Simulation summary

Task: estimate the LDA result for tetragonal Mn1 Pd9 W2 (space group No. 123).
Answer: density of states within about 0.4 eV of the Fermi level 0.957 states/eV per atom, spin polarisation near the Fermi level -1.53 % and largest spin moment on one atom 3.951 μB

Q: What does LDA give for rhombohedral Cd1 Hf1 Mg3 O6 (space group No. 160)?
A: The density of states within about 0.4 eV of the Fermi level is 0.283 states/eV per atom.

Q: What does N12-SX give for trigonal H9 Li2 Mg1 Ni3 (space group No. 164) (+3% biaxial strain in the (0001) plane)?
A: The density of states within about 0.4 eV of the Fermi level is 0.114 states/eV per atom.

Q: What does MS1 give for HfSi6C3Ge4 (space group Cm)?
A: The density of states within about 0.4 eV of the Fermi level is 0.206 states/eV per atom.

Task: estimate the PBEsol result for Zr4Fe7Ge6 (space group Im-3m) (+3% biaxial strain in the (001) plane) (remark: doubtful).
Answer: density of states within about 0.4 eV of the Fermi level 0.800 states/eV per atom, spin polarisation near the Fermi level -30.94 %, largest spin moment on one atom 1.260 μB, energy relative to the unstrained cell 23.82 meV/atom and mean in-plane stress, positive in tension 8.614 GPa

Q: What does PBEsol+D3(BJ) give for orthorhombic Be1 Cu2 Pb1 Se4 (space group No. 39)?
A: The density of states within about 0.4 eV of the Fermi level is 0.391 states/eV per atom.

Task: estimate the r²SCAN result for rhombohedral Nb8 Ta1 Zr3 (space group No. 160).
Answer: density of states within about 0.4 eV of the Fermi level 1.463 states/eV per atom

Task: estimate the OFR2 result for WTa2Al8 (space group C2/m).
Answer: density of states within about 0.4 eV of the Fermi level 0.387 states/eV per atom

Q: What does r²SCAN give for Co2Cu2NiAl5 (space group P-1)?
A: The density of states within about 0.4 eV of the Fermi level is 0.435 states/eV per atom.

Q: What does MS0 give for Hf4NbMoSe6Te6 (space group P1)?
A: The density of states within about 0.4 eV of the Fermi level is 0.320 states/eV per atom, the spin polarisation near the Fermi level is 3.33 % and the largest spin moment on one atom is 1.038 μB.

Task: estimate the r²SCAN result for Ni2AgCu6Sn3 (space group Imm2).
Answer: density of states within about 0.4 eV of the Fermi level 0.374 states/eV per atom

Q: What does BEEF-vdW give for orthorhombic Ba1 Ni2 Zn3 (space group No. 63) (+3.38% shear strain between [001] and [010])?
A: The density of states within about 0.4 eV of the Fermi level is 0.578 states/eV per atom.

Task: estimate the r²SCAN result for orthorhombic Mg3 Mo1 N3 (space group No. 63) (+1.6% biaxial strain in the (001) plane).
Answer: density of states within about 0.4 eV of the Fermi level 0.101 states/eV per atom, energy relative to the unstrained cell 4.951 meV/atom and mean in-plane stress, positive in tension 4.354 GPa

Task: estimate the PBEsol+SOC result for orthorhombic Al2 Co1 O8 S1 (space group No. 65).
Answer: density of states within about 0.4 eV of the Fermi level 0.245 states/eV per atom, largest spin moment on one atom 0.651 μB and largest orbital moment on one atom, in size 0.004 μB

Q: What does OFR2 give for tetragonal triiron boride (space group No. 121)?
A: The density of states within about 0.4 eV of the Fermi level is 0.744 states/eV per atom, the spin polarisation near the Fermi level is -5.74 % and the largest spin moment on one atom is 2.032 μB.

Task: estimate the r²SCAN result for orthorhombic As2 Fe1 Pd1 Sr1 (space group No. 22) (+0.8% uniaxial strain along [001]).
Answer: density of states within about 0.4 eV of the Fermi level 0.507 states/eV per atom, largest spin moment on one atom 2.908 μB, energy relative to the unstrained cell 0.097 meV/atom and uniaxial stress, positive in tension 0.261 GPa